Simulation summary

| Compound | Symmetry | Functional | Result |
|---|---|---|---|
| ScZrPdIn | P4mm | r2SCAN | principal EFG component Vzz at the Sc site 0.11 ×10²¹ V/m²; EFG asymmetry parameter η at the Sc site 0.00; magnitude of the Sc quadrupole coupling constant 0.574 MHz; highest NQR transition frequency for Sc 0.123 MHz; principal EFG component Vzz at the Zr site 1.26 ×10²¹ V/m²; EFG asymmetry parameter η at the Zr site 0.00 |
| Sc5MgIn6 | Immm | r2SCAN | principal EFG component Vzz at the Mg site -0.71 ×10²¹ V/m²; EFG asymmetry parameter η at the Mg site 0.86; magnitude of the Mg quadrupole coupling constant 3.43 MHz; highest NQR transition frequency for Mg 0.929 MHz |
| Sc4SiN2S | P-6m2 | r2SCAN | principal EFG component Vzz at the S site 3.52 ×10²¹ V/m²; EFG asymmetry parameter η at the S site 0.00; magnitude of the S quadrupole coupling constant 5.91 MHz; highest NQR transition frequency for S 2.96 MHz |
| Na2Co5Mo4O16Cl4 | P-1 | r2SCAN+U | principal EFG component Vzz at the Na site -1.07 ×10²¹ V/m²; EFG asymmetry parameter η at the Na site 0.23; magnitude of the Na quadrupole coupling constant 2.70 MHz; highest NQR transition frequency for Na 1.36 MHz |
| La4SnGeO | Cmcm | r2SCAN | principal EFG component Vzz at the Sn site 4.14 ×10²¹ V/m²; EFG asymmetry parameter η at the Sn site 0.56; principal EFG component Vzz at the Ge site 3.82 ×10²¹ V/m²; EFG asymmetry parameter η at the Ge site 0.46; magnitude of the Ge quadrupole coupling constant 18.1 MHz; highest NQR transition frequency for Ge 2.96 MHz |
| Ni2InSbO6 | R3 | r2SCAN+U | principal EFG component Vzz at the In site 4.72 ×10²¹ V/m²; EFG asymmetry parameter η at the In site 0.00; magnitude of the In quadrupole coupling constant 88.1 MHz; highest NQR transition frequency for In 14.7 MHz; principal EFG component Vzz at the Sb site 1.89 ×10²¹ V/m²; EFG asymmetry parameter η at the Sb site 0.00 |
| lithium cadmium borate (LiCdBO3) | P-1 | r2SCAN | principal EFG component Vzz at the Li site 0.10 ×10²¹ V/m²; EFG asymmetry parameter η at the Li site 0.27; magnitude of the Li quadrupole coupling constant 0.097 MHz; highest NQR transition frequency for Li 0.049 MHz; principal EFG component Vzz at the Cd site 5.00 ×10²¹ V/m²; EFG asymmetry parameter η at the Cd site 0.69 |
| La8P3Se5 | R-3m | r2SCAN+rVV10 | principal EFG component Vzz at the P site -0.39 ×10²¹ V/m²; EFG asymmetry parameter η at the P site 0.73 |